DFT results

formula, symmetry, system, theory, remark, result
alpha-Al₂O₃, -, "cobalt interstitial, charge +2, spin 3/2, about Ci symmetry, nucleus: O with 4 Al at 1.90 to 2.09 Å and 1 Co at 1.98 Å, 1.98 Å from the atom with the most spin, mean of 2 alike", PBEsol on HSE06 geometries, -, ¹⁷O isotropic hyperfine coupling constant -14.1 MHz; ¹⁷O anisotropic hfi parameter (A∥ − a)/2 -4.35 MHz; oxygen-17 quadrupole coupling constant (QCC) 1.85 MHz; Voronoi spin population of the atom 0.089 electrons
HfZrO4, Pc, "La on Zr's site next to Y on Hf's site, polar orthorhombic phase, Hf and Zr in alternate (001) planes, charge -1, spin 1/2, about C1 symmetry, nucleus: O with 1 Zr at 2.10 Å, 2 Hf at 2.12 to 2.28 Å and 1 La at 2.45 Å, 4.7 Å from the atom with the most spin", r²SCAN on HSE06 geometries, this charge is never the stable one; in a test radical the isotropic part was over 25% off the all-electron value, ¹⁷O isotropic hyperfine coupling constant -4.22 MHz; ¹⁷O anisotropic hfi parameter (A∥ − a)/2 -3.87 MHz
baddeleyite (ZrO₂), -, "substitutional manganese impurity at the zirconium site, charge -2, spin 5/2, about C1 symmetry, nucleus: O with 2 Zr at 1.98 to 2.07 Å and 1 Mn at 2.12 Å, 2.12 Å from the atom with the most spin", DD-PBE0 on HSE06 geometries, -, ¹⁷O isotropic hyperfine coupling constant -7.50 MHz; ¹⁷O anisotropic hfi parameter (A∥ − a)/2 -0.97 MHz; oxygen-17 quadrupole coupling constant (QCC) -0.75 MHz; Voronoi spin population of the atom 0.048 electrons
monoclinic HfO2, P21/c, "Mg on Hf's site next to W on Hf's site, charge +1, spin 1/2, about C1 symmetry, nucleus: O with 1 Mg at 2.01 Å and 2 Hf at 2.01 to 2.05 Å, 2.75 Å from the atom with the most spin", DD-PBE0 on HSE06 geometries, this charge is never the stable one, ¹⁷O isotropic hyperfine coupling constant -5.91 MHz; ¹⁷O anisotropic hfi parameter (A∥ − a)/2 -5.20 MHz; oxygen-17 quadrupole coupling constant (QCC) 0.79 MHz; Voronoi spin population of the atom 0.029 electrons